First-principles data

- BaBiBS₄ (space group #12): r²SCAN shifted to the HSE06 gap+SOC refractive index in the long-wavelength limit 2.50, ion-clamped dielectric constant 6.24, refractive index at 589 nm 2.75, long-wavelength Δn 0.450, 589 nm birefringence 0.703, photon energy hν at the 1 per micron onset of direct absorption 2.69 eV
- Ce2Te7O17Cl2 (space group P2/c): r²SCAN shifted to the HSE06 gap refractive index in the long-wavelength limit 2.10, ion-clamped dielectric constant 4.39, refractive index at 589 nm 2.20, long-wavelength Δn 0.067, 589 nm birefringence 0.068, constringence 11
- K₄AgF₅ (space group #87): r²SCAN shifted to the HSE06 gap refractive index in the long-wavelength limit 1.46, ion-clamped dielectric constant 2.14, refractive index at 589 nm 1.47, long-wavelength Δn 0.008, 589 nm birefringence 0.010, constringence 71
- CsRbLiI₃ (space group #63): r²SCAN+rVV10 shifted to the HSE06 gap refractive index in the long-wavelength limit 1.80, ion-clamped dielectric constant 3.22, refractive index at 589 nm 1.84, long-wavelength Δn 0.013, 589 nm birefringence 0.015, constringence 27
- C₁₆H₁₂FeN₈ (space group #15): r²SCAN+rVV10 shifted to the HSE06 gap refractive index in the long-wavelength limit 1.85, ion-clamped dielectric constant 3.42, refractive index at 589 nm 1.94, long-wavelength Δn 0.314, 589 nm birefringence 0.381, photon energy hν at the 1 per micron onset of direct absorption 2.76 eV
- SrSb₂F₁₂ (space group #2): r²SCAN+rVV10 shifted to the HSE06 gap refractive index in the long-wavelength limit 1.49, ion-clamped dielectric constant 2.22, refractive index at 589 nm 1.50, long-wavelength Δn 0.017, 589 nm birefringence 0.018, constringence 87
- CrIrSbO₆ (space group #102): r²SCAN+U shifted to the HSE06 gap refractive index in the long-wavelength limit 2.59, ion-clamped dielectric constant 6.68, refractive index at 589 nm 1.80, long-wavelength Δn 0.185, 589 nm birefringence 0.202, photon energy hν at the 1 per micron onset of direct absorption 1.70 eV
- K₂BaO₂ (space group #164): r²SCAN+rVV10 shifted to the HSE06 gap refractive index in the long-wavelength limit 1.81, ion-clamped dielectric constant 3.26, refractive index at 589 nm 1.85, long-wavelength Δn 0.009, 589 nm birefringence 0.013, constringence 23
- AcScIrO₆ (space group #149): r²SCAN shifted to the HSE06 gap refractive index in the long-wavelength limit 2.33, ion-clamped dielectric constant 5.43, refractive index at 589 nm 2.72, long-wavelength Δn 0.043, 589 nm birefringence 0.145, photon energy hν at the 1 per micron onset of direct absorption 2.22 eV
- LiTlO₂ (space group #141): r²SCAN shifted to the HSE06 gap refractive index in the long-wavelength limit 2.32, ion-clamped dielectric constant 5.38, refractive index at 589 nm 2.52, long-wavelength Δn 0.022, 589 nm birefringence 0.044, photon energy hν at the 1 per micron onset of direct absorption 2.53 eV
- Na₂PaSe₃ (space group #12): r²SCAN+rVV10 shifted to the HSE06 gap refractive index in the long-wavelength limit 2.23, ion-clamped dielectric constant 4.99, refractive index at 589 nm 2.35, long-wavelength Δn 0.105, 589 nm birefringence 0.130, photon energy hν at the 1 per micron onset of direct absorption 2.32 eV
- CaAg2O4 (space group Pbcm): r²SCAN shifted to the HSE06 gap refractive index in the long-wavelength limit 2.63, ion-clamped dielectric constant 6.91, refractive index at 589 nm 3.00, long-wavelength Δn 0.633, 589 nm birefringence 0.890, photon energy hν at the 1 per micron onset of direct absorption 2.43 eV
- C4H3KO4 (space group Pbcm): r²SCAN+rVV10 shifted to the HSE06 gap refractive index in the long-wavelength limit 1.63, ion-clamped dielectric constant 2.67, refractive index at 589 nm 1.66, long-wavelength Δn 0.339, 589 nm birefringence 0.379, constringence 31
- C₁₄H₁₁BrClNO (space group #2): r²SCAN+rVV10 shifted to the HSE06 gap refractive index in the long-wavelength limit 1.92, ion-clamped dielectric constant 3.69, refractive index at 589 nm 2.08, long-wavelength Δn 0.675, 589 nm birefringence 0.940, photon energy hν at the 1 per micron onset of direct absorption 2.93 eV
- KLa2NbO6 (space group C2/m): r²SCAN shifted to the HSE06 gap refractive index in the long-wavelength limit 1.96, ion-clamped dielectric constant 3.85, refractive index at 589 nm 2.00, long-wavelength Δn 0.021, 589 nm birefringence 0.023, constringence 37
- Cs₃InP₂ (space group #2): r²SCAN+rVV10 shifted to the HSE06 gap refractive index in the long-wavelength limit 2.54, ion-clamped dielectric constant 6.43, refractive index at 589 nm 2.99, long-wavelength Δn 0.214, 589 nm birefringence 0.401, photon energy hν at the 1 per micron onset of direct absorption 1.66 eV
- NaLi₂CuS₂ (space group #72): r²SCAN shifted to the HSE06 gap refractive index in the long-wavelength limit 2.04, ion-clamped dielectric constant 4.15, refractive index at 589 nm 2.12, long-wavelength Δn 0.038, 589 nm birefringence 0.044, constringence 18
- manganese(II) aluminate spinel (space group #227): r²SCAN+U shifted to the HSE06 gap refractive index in the long-wavelength limit 1.77, ion-clamped dielectric constant 3.13, refractive index at 589 nm 1.79, constringence 56, photon energy hν at the 1 per micron onset of direct absorption 4.67 eV, calculated onset energy in excess of the band gap Eg 0.09 eV; vs experiment: refractive index 1.848 (spinel, at 589 nm)
- K₂Ni₂CoO₆ (space group #12): r²SCAN+U shifted to the HSE06 gap refractive index in the long-wavelength limit 2.28, ion-clamped dielectric constant 5.22, refractive index at 589 nm 2.52, long-wavelength Δn 0.554, 589 nm birefringence 0.799, photon energy hν at the 1 per micron onset of direct absorption 2.25 eV
- CuCr₂O₆ (space group #2): r²SCAN+U shifted to the HSE06 gap refractive index in the long-wavelength limit 2.52, ion-clamped dielectric constant 6.33, refractive index at 589 nm 2.94, long-wavelength Δn 0.429, 589 nm birefringence 0.828, photon energy hν at the 1 per micron onset of direct absorption 2.30 eV
- RbLuTe2 (space group P63/mmc): r²SCAN shifted to the HSE06 gap+SOC refractive index in the long-wavelength limit 2.48, ion-clamped dielectric constant 6.14, refractive index at 589 nm 2.75, long-wavelength Δn 0.135, 589 nm birefringence 0.237, photon energy hν at the 1 per micron onset of direct absorption 2.76 eV
- (VO)₃(AsO₄)₂·2H₂O (space group #2): r²SCAN+U shifted to the HSE06 gap refractive index in the long-wavelength limit 1.95, ion-clamped dielectric constant 3.82, refractive index at 589 nm 2.02, long-wavelength Δn 0.230, 589 nm birefringence 0.282, constringence 16
- CaSeO₃·6H₂O (space group #146): r²SCAN+rVV10 shifted to the HSE06 gap refractive index in the long-wavelength limit 1.55, ion-clamped dielectric constant 2.40, refractive index at 589 nm 1.57, long-wavelength Δn 0.060, 589 nm birefringence 0.063, constringence 55
- K₂FeO₃ (space group #15): r²SCAN+U shifted to the HSE06 gap refractive index in the long-wavelength limit 1.99, ion-clamped dielectric constant 3.97, refractive index at 589 nm 2.22, long-wavelength Δn 0.341, 589 nm birefringence 0.521, photon energy hν at the 1 per micron onset of direct absorption 2.25 eV